Simulation summary

With hybrid DFT (HSE06), we obtain for InAlO3 [P63/mmc] a volume of 10.8 Å³ per atom. With r²SCAN+rVV10, we obtain for a (010) slab of orthorhombic YLiGeSe4 [Pnma, #62] a surface energy of 0.53 J/m². Calculations on orthorhombic LuGdO3 [Pnma, #62] with DFT (r2SCAN) yield a shear modulus of 74 GPa and a Young's modulus of 192 GPa. Calculations on hexagonal Nb3TeS3 [P63/m, #176] with r²SCAN+rVV10 yield a magnetic moment of 0.00 μB per atom. With HSE06 with independent particles, at long wavelengths, we obtain for NaPrTe2 [R-3m] (wavelength: 400) a long-wave refractive index by independent particles on HSE06's bands of 2.60 and a long-wave birefringence by independent particles on HSE06's bands of 0.148. With r²SCAN+rVV10, we obtain for perovskite barium zirconium sulfide a static permittivity that screens a point charge of 61.7. Calculations on cubic Mg27TeSe26 [F-43m, #216] with HSEsol yield a magnetic moment of 0.00 μB per atom. With r²SCAN+rVV10, we obtain for orthorhombic ZrSc4N5 [Immm, #71] an elongation of the equilibrium shape of 1, a flatness of the equilibrium shape of 1, a share of the equilibrium shape on its main form of face of 67 %, a mean surface energy of the equilibrium shape of 1.67 J/m², a formation energy of a 5 nm particle of -2.069 eV per atom and a sphericity of the equilibrium shape of 0.81.